Simulation summary

monoclinic SrMoO$_3$ [No. 15], double counting: following, bands: r2scan, kelvin: 600 by r²SCAN+DMFT at 600 K => minimum of the magnetic-ion character at the VBM and at the CBM (DMFT, 0 if gapless or if the gap is set by a wide band) 0.00 %
cubic NpN$_2$ (331) [No. 225] by r2SCAN meta-GGA => γ$_{surf}$ 1.22 J/m^2
Y4Si7 [C2], no spin by r2SCAN meta-GGA => crystal density 4.23 g/cm3, cohesive energy (E$_{coh}$) 5.17 eV per atom, DOS at the Fermi level 0.223 per eV per atom
orthorhombic Ca$_2$MoCu [No. 26] by r2SCAN meta-GGA => formation energy per atom 0.03 eV per atom
monoclinic Ca$_2$SnS$_4$ [No. 11] by r²SCAN+rVV10 => total magnetic moment per atom 0.00 μB/atom
Ti2Mn4AlSi [P4/mmm] by r2SCAN meta-GGA => volume per atom 13.4 A^3/atom
Bi2ZnTiO6 [R3] by r²SCAN+D4 => crystal density 8.26 g/cm3, signed distance to the hull of all other phases (positive above) 28 meV/atom
tetragonal KNaTc$_2$O$_6$ [No. 123] by r2SCAN meta-GGA => bulk elastic modulus 204 GPa